Simulation summary

Q: What does LDA on r2SCAN+rVV10 geometries give for a freestanding (111)-oriented HfO₂ thin film 6 cation layers thick, cut from the ferroelectric orthorhombic Pca2_1 phase (Ps ∥ c, OH⁻-covered positive face and H⁺-covered negative face (1 each), 2 Gd on Hf and 1 V_O per 45 Å² cell, dopants in the surface cation layer under the H⁺) (remark: the same calculation in r2SCAN+rVV10 missed its lab check; includes a lasting rearrangement of the host; the doped film is only metastable with the dopants in the middle)?
A: The ΔE_seg with respect to the film centre (negative favours segregation) is -0.767 eV per Gd.

Q: What does r2SCAN on r2SCAN+rVV10 geometries give for a free-standing (001) slab of antipolar orthorhombic (Pbca) ZrO₂ with 6 cation layers (indexed using lattice constants 10.1 × 5.3 × 5.1 Å, uncoated, 1 V_O and 2 Zr-site Gd per lateral cell of 53 Å², dopants confined to the second cation plane from the top) (remark: the same calculation in r2SCAN+rVV10 missed its lab check; the doped film is only metastable with the dopants in the middle; includes a rearrangement of a face with the dopants in the middle)?
A: The ΔE_seg with respect to the film centre (negative favours segregation) is -0.584 eV per Gd.

Q: What does r2SCAN on r2SCAN+rVV10 geometries give for an unsupported 6-cation-layer Hf₀.₅Zr₀.₅O₂ (1̄11) slab cleaved from the monoclinic P21/c phase (Hf and Zr in alternate planes, with 2 H2O taken up on each face, doped with 2 Gd for Hf and 1 O vacancy per 44 Å² cell, dopants in the outermost cation layer at the face with the higher vacuum level before doping) (remark: the same calculation in r2SCAN+rVV10 missed its lab check)?
A: The ΔE_seg with respect to the film centre (negative favours segregation) is -0.934 eV per Gd.